We ran CCSD(T)//ωB97X-D3(BJ) on the ligand-exchange pathway from PtF6 + GeH4 to PtHF5 + GeH3F in the gas phase (remark: not checked against measurements; a large T1 diagnostic; a species has a lower, rearranged form; strong spin-orbit coupling is left out) and found that its enthalpy change of the reaction at 298 K is -140.3 kJ/mol.
We ran r2SCAN+rVV10 on the reaction W-O + H2 → W-H + H-O of one molecule with one W-O bond in glassy WO3 (at one 2.02 Å bond picked as typical, with the attacked W bonded to 5 O, and the leaving O to 2 W at an angle of 170° to the bond) (remark: a learned potential made the glass; other bonds change too; its cells are open ones, with large voids; reducing the cations instead may be far more favourable; the attacked bond doesn't fully break) and found that its ZPE correction to ΔE_rxn (relative to the separated gas molecule and glass) is 0.25 eV.
We ran PBEsol ΔSCF on r2SCAN+rVV10 geometries on a Si atom (in SiH3; bonded to 3 H, and to O of the surface) of the adsorbed product of the step O-H* + SiH3(NiPr2) → O-SiH3* + HNiPr2 on hydroxylated rutile SnO2(110) slab, 4.7 terminal OH and 4.7 μ-OH per nm² (coverage 0.78 per nm²) (remark: its lab check passed, but had no case like this; the product may have lower forms) and found that its Si 2p3/2 core-level binding energy (CLBE, from the surface's pre-adsorption vacuum level, aligned to one measured peak) is 105.95 eV.
We ran TASK on C on O's site with added H near the interface of amorphous Al2O3 on bixbyite In2O3(001) (6.2 Å into the bixbyite In2O3 from interface 1) (remark: one site in one model; a metastable level in HSE06; includes a wider rearrangement of the stack; the same calculation in HSE06 missed its lab check) and found that its (+3/+2) charge-transition level measured from the valence-band top of bixbyite In2O3 is 1.65 eV.
We ran r2SCAN+rVV10 on the reaction Al-O + HCl → Al-Cl + H-O of one molecule with one Al-O bond in amorphous Al2SiO5 (at one 1.81 Å bond picked as typical, with the attacked Al bonded to 4 O, and the leaving O to 1 Si and 2 Al at angles of 112° and 122° to the bond, with the molecule beside it, before it reacts) (remark: a learned potential made the glass; other bonds change too) and found that its Bader charge on the attacked Al atom is 2.50 e, its Bader charge on the leaving O atom is -1.68 e, its Bader charge of the molecule-derived Cl is -0.46 e and its Bader charge on the transferred H atom is 0.42 e.
When Sn on Si's site next to Zr on Si's site in alpha-quartz SiO2 (P3221) (in its lowest form at each charge) is calculated with hybrid DFT (HSE06) (remark: not checked against measurements), the ΔV_rel (q = +1, EF = EV) is 11.7 Å3 and the defect relaxation volume in charge state +1 at EF = E_CBM is 28.5 Å3.
We ran HSE06 on r2SCAN geometries on an O atom (bonded to 2 In and 1 Ga; 3.15 Å from the defect) at interstitial H (charge -1; as H on metal; nearest metals In at 1.8 Å, In at 2.0 Å, Ga at 2.7 Å, Ga at 2.9 Å and Ga at 3.0 Å) in amorphous In-Ga oxide (In:Ga = 1:2) (remark: such values missed their lab check; a learned potential made the glass; usually not the lowest form at this charge) and found that its C_Q (e²qQ/h) of ¹⁷O is 5.32 MHz.
We ran hybrid DFT (HSE06) on substitutional Tc on the Al site (TcAl) in alpha-Al2O3 (charge +2, spin 1, about C1 symmetry, nucleus: O with 3 Al at 1.88 to 2.04 Å and 1 Tc at 1.93 Å, 1.93 Å from the atom with the most spin) and found that its p-orbital spin population in the atom's PAW sphere is 0.083 electrons.